Computed values

Within HSE, a defect pair of Zn at the Al position and Zn at the Al position in alpha-Al2O3 (q = +1, S = 3/2, approximately C1 symmetry) (remark: the ground state is unsure) is found to have a spin population summed over all Al atoms of -0.04 electrons, a spin population summed over all O atoms of 2.76 electrons and a spin population summed over all Zn atoms of 0.28 electrons.
A defect pair of Ge at the Al position and Sc at the Al position in wurtzite AlN (q = 0, S = 1/2, approximately C1 symmetry) was studied in HSE (remark: this charge is never the stable one), where its spin population summed over all Al atoms equals 0.15 electrons, its spin population summed over all Ge atoms equals 0.24 electrons, its spin population summed over all N atoms equals 0.41 electrons and its spin population summed over all Sc atoms equals 0.20 electrons.